r²SCAN+rVV10 predicts that C₆H₁₂F₆O₈S₄Sr (C2/c) has a formation energy of -1.04 eV/atom.
DFT-r2SCAN predicts that Ba₂CmTaO₆ (R3̄) has an electron effective mass of 0.99 m_e.
DFT-HSE06 predicts that Ba₃Sr₃As₄P₂ (P6̄2m) has a computed least direct gap of 1.32 eV and a computed band gap with spin-orbit coupling of 0.88 eV.
DFT-r2SCAN predicts that Sr2ZnGeSi2 (P63/mmc) has a mean Bader basin volume (Sr) of 19.7 Å³, a mean Bader basin volume (Zn) of 19.6 Å³, a mean Bader basin volume (Ge) of 30.0 Å³ and a mean Bader basin volume (Si) of 26.8 Å³.